Calculations on a single tantalum atom supported on bare α-Al<sub>2</sub>O<sub>3</sub>(0001) with transition-state theory on r²SCAN+rVV10 (remark: this method missed its lab check on barriers; assumes that the spin changes freely along the path) yield a site-to-site jump frequency per path along the easiest direction at 25 °C of 7.1e-09 s⁻¹, a site-to-site jump frequency per path along the easiest direction at 100 °C of 0.00011 s⁻¹, a site-to-site jump frequency per path along the easiest direction at 250 °C of 6.8 s⁻¹ and a site-to-site jump frequency per path along the easiest direction at 400 °C of 3100 s⁻¹. Calculations on AlH(acac) on Al/Ru-terminated RuAl(110) (acac: acetylacetonate) with rev-vdW-DF2 yield a Bader net charge Q<sub>ads</sub> of 0.80 e, an adsorption-induced work function change at a coverage of one adsorbate per 1.01 nm² of -1.28 eV and a highest harmonic vibrational frequency of the adsorbate of 3118 cm-1.